Computed values

When Al3As3InP (P3m1) is calculated with r²SCAN, the lattice constant a is 4.039 angstrom, the unit-cell edge length c is 13.34 angstrom, the ρ is 3.978 g/cm3 and the average nearest-neighbor distance ⟨d_NN⟩ is 2.467 angstrom.
We ran GGA-PBEsol on In3YSb2Te6 (Cm) and found that its bulk elastic modulus is 33 GPa.